Computed values

transition-state theory on r2SCAN+rVV10 run on clean (0001) facet of Ru, RuO4 adsorbed on a full inhibitor layer of diethyl sulfide (bound by Et2S → C2H5S* + C2H5*; 2.5 per nm²), less one molecule per cell,, 10 Pa gas pressure, 1.57 nm² cell (remark: not checked against measurements; a structure isn't fully relaxed; with estimated vibrations) finished: base-10 logarithm of the equilibrium fractional coverage of the intact adsorbate at 250 °C, without reactions = 0.0
optB88-vdW//r2SCAN+rVV10 run on clean (111) facet of Cu, (cyclopentadienyl)trimethoxohafnium adsorbed on a full inhibitor layer of acetic acid (bound by AcOH → C2H3O2* + ½ H2; 6.7 per nm²), less one molecule per cell,, slab cell with a surface area of 1.48 nm² (remark: not checked against measurements) finished: molecular E_ads, negative for exothermic adsorption = -0.94 eV
transition-state theory on r2SCAN+rVV10 run on (0001) facet of wurtzite-type ZnO bearing 5.6 bridging hydroxyl (OH) groups per square nanometer, reaction O-H* + Hf(NMe2)4 → O-Hf(NMe2)3* + HNMe2 (Hf(NMe2)4 = tetrakis(dimethylamido)hafnium) at a full inhibitor layer of aniline (bound by aniline + OH* → C6H6N* + H2O; 4.9 per nm²), 10 Pa gas pressure, 1.44 nm² cell (remark: not checked against measurements; from a constrained structure, not a true saddle; the polar slab has an unscreened field; with estimated vibrations) finished: Arrhenius activation energy for reaction from the adsorbed state (250 °C) = 6.46 eV, log10(A / s⁻¹) for the reaction from the adsorbed state at 250 °C = 7.7, log10 of the rate constant from the adsorbed state in s⁻¹ at 250 °C = -54.5, log10 of the probability of reaction per gas-surface collision at 250 °C = -68.1
r2SCAN+rVV10 run on bare W(110), reaction [C2H5O]* + MoF6 → F* + [C2H5O]MoF5* at a full inhibitor layer of ethanol (bound by EtOH → C2H5O* + ½ H2; 6.7 per nm²), less one molecule per cell,, 1.48 nm² cell (remark: other bonds change too; the reference layer relaxed to a lower form) finished: d_TS(Mo–O), reacting atoms = 2.53 Å, d_TS(Mo–F), reacting atoms = 2.07 Å, d_TS(F–W), reacting atoms = 2.04 Å
rev-vdW-DF2//r2SCAN+rVV10 run on TiN (100), bare, reaction [C4H10O3P]* + Mo(CO)6 → [C4H10O3P]Mo(CO)5* + CO at a full inhibitor layer of butylphosphonic acid (bound by BuPO3H2 → PC4H10O3* + ½ H2; 5.6 per nm²), less one molecule per cell,, slab cell with a surface area of 1.78 nm² (remark: not checked against measurements; from a constrained structure, not a true saddle; its electronic state is in doubt) finished: surface reaction barrier starting from the adsorbed state = 4.12 eV
HSE06-D3(BJ)//r2SCAN+rVV10 run on HfO2(-111) (monoclinic, chlorinated, terminal Cl 2.3/nm², bridging Cl 6.9/nm²), reaction Cl* + Hf(OtBu)4 → OtBu* + HfCl(OtBu)3 (Hf(OtBu)4 = tetrakis(tert-butoxo)hafnium), slab cell with a surface area of 1.31 nm² (remark: not checked against measurements; includes the strain of a crowded layer) finished: E(adsorbed products) − E(separated reactants) = -1.22 eV, overall reaction energy, separated reactants to separated products = -0.35 eV, desorption energy of the gaseous by-product = 0.87 eV
transition-state theory on rev-vdW-DF2//r2SCAN+rVV10 run on non-crystalline SiO2 with 4.1 surface OH groups per square nanometer, HfCl4 adsorbed on a full inhibitor layer of (dimethylamino)dimethyl(3,3,3-trifluoropropyl)silane (bound by SiMe2(C2H4CF3)(NMe2) + H* → SiC5H10F3* + C2H7N; 2.1 per nm²), less one molecule per cell,, 10 Pa gas pressure, 1.45 nm² cell (remark: not checked against measurements; one patch of a glass that a learned potential made; the slab has a lower form; with estimated vibrations) finished: base-10 logarithm of the equilibrium fractional coverage of the intact adsorbate at 250 °C, without reactions = -6.7
rev-vdW-DF2//r2SCAN+rVV10 run on native oxide of tungsten, modeled as amorphous WO3 with 4.1 OH per nm², reaction O-[C5H13O2Si]* + HfCl4 → O-HfCl3* + [C5H13O2Si]Cl at a full inhibitor layer of trimethoxy(propyl)silane (bound by Si(nPr)(OMe)3 + H* → SiC5H13O2* + CH4O; 2.0 per nm²), slab cell with a surface area of 1.46 nm² (remark: not checked against measurements; from a constrained structure, not a true saddle; one patch of a glass that a learned potential made) finished: TS energy relative to separated reactants = 1.67 eV, surface reaction barrier starting from the adsorbed state = 2.40 eV
transition-state theory on rev-vdW-DF2//r2SCAN+rVV10 run on bare cubic TaN(100), distorted, reaction [C2H5O]* + HfCl4 → Cl* + [C2H5O]HfCl3 at a full inhibitor layer of ethanol (bound by EtOH → C2H5O* + ½ H2; 7.8 per nm²), 1.54 nm² cell, gas at 10 Pa (remark: not checked against measurements; a structure isn't fully relaxed; from a constrained structure, not a true saddle; its electronic state is in doubt; the ideal slab's distortion is peculiar to this cell; with estimated vibrations) finished: log10 of the rate constant from the adsorbed state in s⁻¹ at 250 °C = -36.4
optB88-vdW//r2SCAN+rVV10 run on (2×1) oxygen-covered Mo(110) surface (½ ML in threefold sites), reaction Ru(tmm)(CO)3 → RuC6H6O2* + CO* (Ru(tmm)(CO)3 = tricarbonyl(trimethylenemethane)ruthenium) at a full inhibitor layer of butanethiol (bound by BuSH → C4H9S* + ½ H2; 5.0 per nm²), less one molecule per cell,, slab cell with a surface area of 1.82 nm² (remark: not checked against measurements; the reference layer relaxed to a lower form) finished: E(adsorbed products) − E(separated reactants) = 0.57 eV